Computed values

monoclinic hafnia [P2<sub>1</sub>/c], pair made of a fluorine dopant on an oxygen site and a tin dopant on a hafnium site (F<sub>O</sub>–Sn<sub>Hf</sub>), S = 1/2 center of charge 0 and roughly C1 symmetry, on the O site coordinated by 3 Hf at 2.08 Å on average by r2SCAN on HSE06 geometries (remark: this charge is never the stable one) => net spin on all the F atoms 0.06 electrons, net spin on all the Hf atoms 0.07 electrons, net spin on all the O atoms 0.47 electrons, net spin on all the Sn atoms 0.41 electrons
alpha-quartz germania, pair made of a fluorine dopant on an oxygen site and interstitial hydrogen (F<sub>O</sub>–H<sub>i</sub>), charge state +1, total spin 1/2, approximate point group C1 by DD-PBE0 on HSE06 geometries (remark: this charge is never the stable one) => net spin on all the F atoms 0.00 electrons, net spin on all the Ge atoms 0.51 electrons, net spin on all the H atoms 0.01 electrons, net spin on all the O atoms 0.48 electrons